{"compound": "low-density amorphous structure of InGaZnO4 at 4.75 grams per cubic centimetre", "system": "O atom (neighbours Ga at 1.88 Å (which has 4 O), In at 2.07 Å (5 O), Ga at 2.14 Å (5 O), In at 2.42 Å (4 O); 3.25 Å from the defect) at an O vacancy (charge +1; the missing O was bonded to 1 In, 1 Ga and 1 Zn; nearest metals Zn at 1.9 Å, In at 2.1 Å, Ga at 2.1 Å, Ga at 3.1 Å and Zn at 3.7 Å)", "method": "HSE06 on r2SCAN geometries", "remark": "not checked against measurements; a learned potential made the glass; this form is never the stable one in HSE06", "isotropic hyperfine interaction constant of the ¹⁷O nucleus [MHz]": -40.3, "¹⁷O hyperfine principal value (smallest in magnitude) [MHz]": -32.7, "intermediate-magnitude principal value of the ¹⁷O hyperfine tensor [MHz]": -32.9, "oxygen-17 principal hyperfine parameter A of largest magnitude [MHz]": -55.4}